Relaxed structures from a DFT study of an Al vacancy near the interface of SiO2 on the polar faces of Al0.25Ga0.75N

They can include metastable forms and reference structures, such as a clean host or a free molecule. Learned potentials proposed many of the starting structures, and made any amorphous part.

A periodic cell (Al39Ga118H12N150O146Si66, charge +1), relaxed in HSE06:
531
Lattice="11.0371 11.4701 0 -11.9201 11.4701 0 0.8757 -0.6175 24.9292" pbc="T T T"
N -2.986 7.176 0.489
N -9.175 8.835 0.456
N 2.306 8.837 0.453
N -3.422 18.646 0.492
N -6.854 11.06 0.599
N 4.629 11.068 0.588
N -2.078 4.154 0.691
N 3.296 5.718 0.734
N 0.162 6.445 0.72
N -6.057 7.93 0.696
N 5.431 7.933 0.686
N -2.515 15.626 0.694
N 2.855 17.185 0.729
N -0.277 17.914 0.715
N 1.036 3.387 0.849
N -0.728 9.566 0.837
N -5.676 16.359 0.751
N 5.799 16.362 0.752
N -1.105 1.132 0.938
N -3.696 10.32 0.856
N 7.788 10.32 0.856
N -10.034 11.882 0.878
N 1.444 11.894 0.871
N -1.547 12.605 0.936
N -4.695 13.374 0.88
N 6.784 13.375 0.875
N 0.595 14.866 0.856
N -1.16 21.032 0.853
N -7.78 14.16 0.958
N 3.694 14.165 0.958
Ga -1.193 7.718 1.219
Ga -7.384 9.298 1.221
Ga 4.108 9.305 1.198
Ga -1.622 19.181 1.236
Ga -0.325 4.688 1.328
Ga -3.451 5.406 1.25
Ga 1.923 7.036 1.254
Ga -4.262 8.511 1.307
Ga 7.228 8.51 1.307
Al -10.421 10.062 1.284
Al 1.047 10.075 1.254
Ga 6.357 11.554 1.35
Ga -8.172 12.313 1.319
Ga 3.308 12.319 1.312
Ga -0.763 16.169 1.344
Ga -3.887 16.877 1.252
Ga 1.482 18.502 1.272
Ga -2.465 2.389 1.409
Ga 2.789 3.963 1.415
Al 5.031 6.175 1.367
Al -1.994 10.858 1.437
Al 9.492 10.853 1.439
Ga -5.127 11.554 1.355
Ga -2.907 13.863 1.411
Ga 2.348 15.443 1.43
Al 4.578 17.641 1.38
Al 0.595 1.649 1.462
Al 0.151 13.129 1.458
Ga -6.008 14.64 1.508
Ga 5.468 14.641 1.504
N -3.441 5.451 3.245
N -1.212 7.73 3.2
N -7.371 9.229 3.224
N 4.123 9.232 3.2
N 1.093 9.995 3.176
N -3.882 16.922 3.244
N -1.642 19.191 3.216
N 0.664 21.453 3.204
N 0.63 1.644 3.328
N -0.308 4.683 3.276
N 5.014 6.227 3.269
N 1.97 7.023 3.282
N -4.321 8.487 3.258
N 7.166 8.485 3.26
N -2.034 10.798 3.313
N 9.45 10.794 3.314
N -5.146 11.562 3.307
N 6.339 11.56 3.302
N -8.191 12.326 3.293
N 3.289 12.325 3.289
N 0.185 13.12 3.323
N -0.749 16.163 3.29
N 4.567 17.689 3.281
N 1.533 18.484 3.259
N 2.805 3.996 3.352
N -2.946 13.878 3.355
N 8.535 13.873 3.353
N -6.012 14.681 3.422
N 5.47 14.676 3.416
N 2.369 15.469 3.364
Ga 0.156 6.485 3.817
Al 2.392 8.787 3.812
Ga -0.697 9.506 3.848
Ga 1.031 3.435 3.941
Ga -2.089 4.207 3.918
Al 3.268 5.752 3.852
Ga -2.971 7.226 3.888
Al -6.057 7.989 3.864
Al 5.432 7.993 3.858
Ga -3.82 10.276 3.912
Ga 7.667 10.275 3.911
Ga -6.903 11.019 3.919
Ga 4.583 11.026 3.909
Ga -9.966 11.794 3.876
Ga 1.508 11.806 3.865
Ga -1.595 12.598 3.925
Ga 9.885 12.592 3.926
Ga -7.797 14.124 3.947
Ga 3.682 14.128 3.945
Ga 0.591 14.912 3.944
Ga -2.525 15.682 3.924
Al -5.595 16.45 3.92
Al 5.879 16.447 3.92
Al 2.822 17.221 3.909
Ga -0.273 17.953 3.874
Ga -3.4 18.693 3.893
Al 1.945 20.228 3.883
Ga -1.132 20.97 3.861
Ga -4.709 13.345 3.97
Ga 6.77 13.344 3.965
N 3.436 5.578 5.748
N 2.489 9.042 5.715
N -0.114 6.364 5.759
N -2.981 7.251 5.846
N -6.07 8.026 5.776
N 5.43 8.029 5.783
N -0.706 9.517 5.807
N -9.977 11.804 5.824
N 1.497 11.829 5.817
N -5.577 16.443 5.821
N 5.882 16.444 5.816
N 2.794 17.227 5.812
N -0.251 17.923 5.85
N -3.387 18.716 5.849
N 1.964 20.208 5.811
N -1.14 20.981 5.81
N 0.996 3.433 5.881
N -2.057 4.197 5.871
N -3.856 10.311 5.873
N 7.631 10.311 5.873
N -6.876 11.004 5.886
N 4.618 11.029 5.881
N -1.598 12.586 5.863
N 9.88 12.579 5.865
N -4.726 13.311 5.907
N 6.749 13.311 5.902
N -7.801 14.108 5.891
N 3.675 14.122 5.886
N 0.558 14.92 5.876
N -2.471 15.684 5.872
Al -7.338 9.252 6.449
Ga -2.056 10.793 6.445
Ga 9.44 10.776 6.447
Al 1.49 18.452 6.42
Ga 0.619 1.6 6.473
Ga 2.767 3.906 6.488
Al -0.325 4.615 6.48
Ga -3.408 5.462 6.515
Ga 5.078 6.269 6.541
Ga -1.232 7.789 6.481
Ga -4.324 8.515 6.496
Ga 7.202 8.512 6.499
Al 4.223 9.286 6.477
Ga 1.013 10.078 6.475
Al -5.154 11.558 6.483
Al 6.342 11.566 6.484
Ga -8.217 12.296 6.481
Ga 3.262 12.319 6.476
Ga 0.172 13.109 6.471
Ga 8.533 13.849 6.457
Ga -2.936 13.87 6.455
Ga -6.017 14.656 6.491
Ga 5.455 14.659 6.486
Ga 2.342 15.432 6.453
Al -0.73 16.17 6.451
Ga -3.819 16.934 6.519
Ga 4.568 17.718 6.499
Ga -1.606 19.214 6.459
Ga 0.618 21.496 6.455
N -0.297 4.647 8.348
N -0.731 16.137 8.335
N 1.493 18.43 8.323
N 0.654 1.572 8.418
N 2.812 3.907 8.409
N -1.207 7.776 8.414
N -7.298 9.229 8.363
N 4.194 9.23 8.373
N -10.408 10.09 8.42
N 1.065 10.096 8.424
N -2.034 10.764 8.382
N 9.445 10.762 8.384
N -5.156 11.576 8.379
N 6.326 11.574 8.381
N -8.243 12.348 8.436
N 3.235 12.352 8.431
N 0.212 13.047 8.413
N 8.538 13.846 8.376
N -2.938 13.853 8.374
N -6.051 14.698 8.446
N 5.429 14.696 8.44
N 2.373 15.388 8.388
N -1.637 19.24 8.406
N -3.441 5.442 8.469
N 5.075 6.245 8.516
N -4.347 8.483 8.461
N 7.14 8.479 8.464
N -3.875 16.913 8.471
N 4.623 17.715 8.493
N 1.926 6.942 8.61
Ga 0.064 6.439 8.947
Ga 2.399 8.802 8.923
Al -7.792 14.13 8.949
Al 3.679 14.148 8.937
Ga -0.317 17.931 8.937
Ga 1.944 20.227 8.915
Ga -2.077 4.151 9.024
Ga -3.817 10.283 9.001
Ga 7.668 10.281 9.005
Ga -6.911 11.034 9.025
Ga 4.572 11.054 9.034
Al -9.959 11.83 9.049
Ga -1.607 12.571 8.971
Ga 9.871 12.563 8.975
Ga -4.705 13.376 9.022
Ga 6.767 13.377 9.024
Ga 0.596 14.862 9.034
Ga -2.494 15.632 9.017
Ga 2.838 17.153 9.027
Ga 1.035 3.374 9.057
Ga 3.327 5.634 9.083
Ga -2.98 7.239 9.109
Ga -0.703 9.542 9.095
Al 1.519 11.848 9.053
Al -5.579 16.412 9.149
Al 5.878 16.42 9.135
Ga -3.395 18.708 9.108
Ga -1.137 21.004 9.079
Al -6.057 8.005 9.15
Al 5.439 8.008 9.174
N -7.829 14.189 10.784
N 3.651 14.194 10.772
N 1.923 20.153 10.85
N -2.044 4.099 10.931
N 0.154 6.48 10.871
N 2.367 8.692 10.859
N -3.777 10.288 10.916
N 7.701 10.289 10.921
N -1.615 12.582 10.871
N 9.862 12.581 10.875
N -2.479 15.571 10.925
N -0.28 17.954 10.859
N 0.996 3.3 10.994
N -2.942 7.241 11.045
N -6.941 11.017 11.012
N 4.536 11.022 11.016
N -9.923 11.851 10.999
N 1.558 11.857 10.999
N -4.66 13.381 10.969
N 6.816 13.382 10.971
N 0.555 14.776 10.978
N 2.766 17.191 11.009
N -3.379 18.709 11.045
N 3.22 5.706 11.052
N -6.133 8.076 11.14
N -0.645 9.58 11.086
N -5.597 16.396 11.105
N 5.876 16.4 11.096
N -1.087 21.046 11.077
Al 1.886 6.946 11.159
N 5.35 8.076 11.154
Al 1.439 18.419 11.172
Ga -0.283 4.654 11.533
Ga 9.44 10.826 11.548
Ga -5.12 11.578 11.516
Ga 6.36 11.58 11.521
Ga -8.113 12.459 11.497
Ga 3.368 12.474 11.502
Al -2.891 13.835 11.546
Ga -0.717 16.14 11.521
Al 0.551 1.525 11.559
Ga -10.296 10.043 11.57
Ga 1.182 10.056 11.591
Ga -2.045 10.835 11.553
Al 0.11 13.008 11.552
Al 8.583 13.83 11.551
Ga -6.092 14.543 11.585
Ga 5.381 14.55 11.575
Ga 2.311 15.361 11.644
Ga 2.753 3.872 11.672
Ga -3.318 5.404 11.664
Ga -1.153 7.743 11.745
Ga -4.262 8.542 11.682
Ga 7.231 8.54 11.689
Al -7.534 9.33 11.656
Al 3.953 9.336 11.665
Ga -3.748 16.872 11.664
Ga -1.58 19.203 11.739
Ga 4.993 6.212 11.824
Ga 4.532 17.685 11.798
O -6.841 13.459 13.036
O 4.63 13.456 13.028
O -8.787 9.727 13.105
O 2.675 9.728 13.107
O 0.234 0.93 13.169
H 2.794 3.758 13.194
O -0.204 12.402 13.162
O -2.595 13.6 13.234
O 8.881 13.599 13.239
H 2.368 15.246 13.166
O -0.089 5.158 13.255
H -0.924 7.843 13.262
O -4.98 11.396 13.283
O 6.497 11.397 13.288
O -0.534 16.617 13.254
H -1.375 19.317 13.258
O -2.772 5.255 13.373
O -3.944 8.917 13.446
O -3.219 16.723 13.376
O 7.53 8.917 13.454
O 4.991 6.052 13.645
O 4.536 17.52 13.623
O -2.394 11.039 13.714
O 9.08 11.039 13.726
Si -1.616 12.548 13.946
Si -3.979 10.408 14.033
Si 7.497 10.408 14.04
Si 9.859 12.546 13.952
Si -1.39 5.24 14.191
Si -1.833 16.704 14.19
O 3.274 7.694 14.641
Si -6.711 13.742 14.649
Si 4.76 13.742 14.641
O 2.831 19.163 14.64
Si -8.472 9.273 14.688
Si 2.998 9.272 14.691
O -5.538 14.882 14.782
O 5.936 14.881 14.773
O -7.09 10.045 14.925
O 4.379 10.05 14.916
Si 4.14 6.356 14.978
Si 3.695 17.823 14.964
O -8.185 14.181 15.15
O 3.287 14.181 15.142
O -1.301 3.998 15.211
O 3.001 5.221 15.237
O -1.387 6.55 15.175
O -1.752 15.463 15.214
O 2.556 16.69 15.229
O -1.827 18.013 15.177
O -0.841 1.456 15.481
O -1.283 12.922 15.477
O -4.555 10.474 15.553
O 6.913 10.473 15.557
O -6.305 12.482 15.558
O 5.167 12.484 15.553
O 1.163 3.227 15.688
O 0.717 14.696 15.682
Si 2.694 3.743 15.826
O -9.597 9.546 15.815
O 1.873 9.541 15.817
Si 2.247 15.214 15.819
O -3.727 5.582 15.887
Si -6.1 10.915 15.858
Si 5.369 10.918 15.854
O -4.169 17.053 15.894
Si -0.402 2.946 16.008
Si -0.847 14.414 16.005
Si -4.798 15.541 16.074
Si 6.679 15.54 16.066
O -6.437 6.566 16.331
O 5.038 6.574 16.348
Si -2.537 6.66 16.289
Si -2.974 18.128 16.291
O -2.844 8.255 16.527
O 8.64 8.253 16.524
O -1 21.112 16.647
O -0.565 9.644 16.651
O -3.78 14.479 16.741
O 7.701 14.48 16.729
O 5.487 15.733 17.148
Si 0.96 9.386 17.166
O -5.992 15.736 17.153
Si 0.527 20.858 17.162
O 4.886 10.572 17.347
O 2.978 3.789 17.392
Si -2.012 9.382 17.357
Si 9.474 9.381 17.352
O -6.573 10.572 17.354
O 2.531 15.26 17.385
O -0.855 3.051 17.569
O -2.874 10.73 17.635
O 8.614 10.731 17.626
O -1.295 14.515 17.569
Si 5.587 5.758 17.675
O -2.019 6.165 17.741
Si 5.144 17.227 17.663
O -2.458 17.636 17.744
O 1.074 7.93 17.915
O 0.642 19.404 17.915
Si -2.41 2.959 18.068
Si -2.848 14.428 18.075
O -10.049 10.535 18.231
O 1.428 10.531 18.234
O -4.563 6.27 18.489
O 6.918 6.269 18.498
O 4.387 5.628 18.738
Si 2.684 16.077 18.746
O 3.943 17.1 18.725
Si 3.128 4.605 18.754
Si -3.055 5.766 18.921
O -1.603 8.906 18.853
Si -6.541 11.011 18.909
Si 4.934 11.009 18.902
O -3.039 13.05 18.87
O 8.434 13.05 18.86
Si -3.491 17.237 18.926
O -2.042 20.376 18.85
O 1.824 5.535 18.977
Si -3.447 11.502 18.964
Si 8.033 11.5 18.952
O 1.382 17.007 18.975
O -2.9 4.155 19.061
O -7.428 12.358 19.115
O 4.053 12.358 19.115
O -3.335 15.626 19.067
O -5.017 11.397 19.184
O 6.462 11.386 19.166
Si 1.379 7.059 19.275
Si 0.943 18.533 19.276
O 3.386 3.423 19.811
O -7.027 9.728 19.792
O 4.448 9.726 19.788
Si -10.234 11.088 19.757
Si 1.243 11.09 19.758
O 2.946 14.895 19.802
O 2.106 1.164 19.967
O 2.606 7.803 20.014
O 1.666 12.636 19.964
O 2.172 19.271 20.015
Si -8.334 13.316 20.076
Si 3.146 13.319 20.072
Si -1.524 9.836 20.186
Si 9.955 9.838 20.182
O -0.286 10.861 20.184
O 11.193 10.861 20.182
O -2.576 6.485 20.28
O 0.095 6.887 20.271
O -2.814 10.783 20.271
O 8.664 10.785 20.262
O -3.011 17.956 20.285
O -0.342 18.365 20.271
Si -8.207 9.098 20.714
Si 3.268 9.1 20.71
O -9.336 10.25 20.802
O 2.142 10.253 20.804
Si -1.299 7.121 21.048
Si -1.735 18.595 21.05
O -1.44 8.712 21.322
O -1.885 20.186 21.321
O -7.577 13.359 21.499
O 3.901 13.363 21.496
O -6.124 11.22 22.101
O 5.36 11.227 22.092
O -7.837 8.659 22.24
O 3.638 8.659 22.237
O -1.387 6.461 22.559
Si -6.672 12.633 22.596
Si 4.808 12.638 22.591
O -1.821 17.936 22.561
O 5.362 4.203 23.244
O -5.331 8.638 23.179
O 6.145 8.642 23.171
O 4.919 15.676 23.235
O 0.002 4.288 23.303
O 1.563 7.314 23.263
O -0.438 15.758 23.299
O 1.126 18.783 23.261
O -1.262 1.92 23.39
O -2.694 4.103 23.395
O 2.765 4.708 23.36
O -4.08 6.257 23.405
O -5.484 13.417 23.377
O -1.711 13.393 23.393
O 5.995 13.42 23.376
O -3.133 15.579 23.399
O 2.322 16.171 23.358
O -4.516 17.728 23.398
O 1.557 0.874 23.523
Ga -5.455 10.376 23.534
Ga 6.034 10.383 23.522
O 1.11 12.344 23.513
O 4.684 6.618 23.555
O -2.747 8.331 23.58
O 8.731 8.329 23.583
Si 2.71 8.379 23.551
O -1.141 10.349 23.642
O 10.348 10.343 23.647
O -3.713 10.909 23.594
O 7.777 10.908 23.591
O 4.236 18.087 23.557
Si 2.27 19.848 23.556
Ga 1.201 5.573 23.684
Si -2.525 6.746 23.676
O -9.455 9.862 23.69
O 2.024 9.863 23.698
O -7.786 12.128 23.742
O 3.694 12.128 23.734
Ga -4.894 15.187 23.726
Ga 6.58 15.193 23.726
Ga 0.762 17.043 23.687
Si -2.959 18.214 23.678
Si -1.267 3.463 23.802
Si -5.327 7.236 23.849
Si 6.161 7.239 23.839
Si -1.704 14.936 23.806
Ga -0.19 0.589 23.883
Si 4.215 5.084 23.855
Ga -0.636 12.063 23.882
Si 3.77 16.551 23.856
Si -2.613 9.855 24.015
Si 8.875 9.853 24.016
Si -9.191 11.413 24.048
Si 2.286 11.421 24.041
H 0.082 9.053 24.748
H 1.937 2.739 24.755
H -3.857 12.726 24.786
H 7.622 12.728 24.781
H 1.499 14.233 24.762
H -0.338 20.514 24.763
H -6.801 13.572 24.874
H 4.665 13.585 24.874
